First-principles data

The V_Cd^0 defect (site 1 of 2) in orthorhombic CdSnO2 in Pmm2 (supercell size: 24 atoms) was studied in HSE06+D3(BJ) (remark: doubtful: a label or description may not fit the structure that was computed), where its theoretical energy gap between occupied and unoccupied states equals 0.000 eV.

Within HSE06, NbWIr2 in Pmmm is found to have a density of states N(E) averaged over approximately EF ± 0.4 eV of 0.543 states/eV per atom.

Within HSE06, a film with its surfaces parallel to the (001) planes of AgCl (thickness ≈ 8 Å) is found to have a theoretical bandgap energy of 2.54 eV.

The (110) surface of BaSr3S4 in P4/mmm (9.1 Å film) was studied in PBEsol, where its VBM depth below vacuum equals 4.34 eV.

Within PET-OMAD-S (machine-learned potential), orthorhombic CaYPt2 in Amm2 (remark: without LO-TO splitting) is found to have a highest Γ-point phonon frequency of 220 cm⁻¹.

The H_i^0 defect in triclinic HgGaAlS3Se in P1 (supercell size: 35 atoms) was studied in WC, where its theoretical largest Eg near the Fermi energy equals 1.565 eV and its theoretical energy gap between occupied and unoccupied states equals 0.000 eV.

the monoclinic Pd2Au8Al (1 0 0) surface in C2/m (film thickness 20.7 Å) was studied in HSEsol (remark: doubtful: it includes the strain energy of another functional's geometry), where its γ_surf equals 1.45 J/m2.

Sr3Cr2O8 in R-3m was studied in PBEsol, where its density of states N(E) averaged over approximately EF ± 0.4 eV equals 0.382 states/eV per atom and its spin polarization near the Fermi level equals 97.93 %.

Within PET-MAD-S 1.6+D3(BJ) (machine-learned potential), a neutral Hf-on-Sn antisite in HfZrSn2S8 in C2/m (24-atom cell, from the pure elements) is found to have a ΔEf of -4.01 eV.

Within TPSS, orthorhombic SrAs in Immm is found to have a theoretical energy gap between occupied and unoccupied states of 0.000 eV.

Within HSE06, a neutral N interstitial in MoCuAl2 in Cmmm (32-atom cell) is found to have a density of states N(E) averaged over approximately EF ± 0.4 eV of 0.270 states/eV per atom.

Within r2SCAN, the P_O defect (site 2 of 3) in monoclinic Cs3HSe2O8 in C2/m (3.12% P-doped) is found to have a net μ_spin per cell of 1 Bohr magnetons and a maximum atom-resolved spin moment of 0.134 Bohr magnetons.

Within PET-OMat-S (machine-learned potential), trigonal Sc3HfC2S2 in P3m1 is found to have a shear modulus (VRH average) of 97.23 GPa, an E_Hill of 234.8 GPa, a C11 of 263.1 GPa, a C12 of 67.51 GPa, a C13 of 69.70 GPa and a C33 of 264.9 GPa.

Within HSE06+D3, a 2D sheet of monoclinic AgCrO3F in C2/m (1-layer) is found to have a theoretical direct band gap of 3.313 eV.

Within HSE12s+SOC, the (100) surface of InTeS in Cmcm (7.8 Å film) (remark: doubtful) is found to have a density of states N(E) averaged over approximately EF ± 0.2 eV of 0.288 states/eV per atom.

The V_Bi^0 defect in hexagonal Sc3Hf3MnBi2 in P-62m (vs. pure elements, 27 atoms/cell) was studied in HSE06 (remark: doubtful: it includes the strain energy of another functional's geometry), where its ΔEf equals 3.29 eV.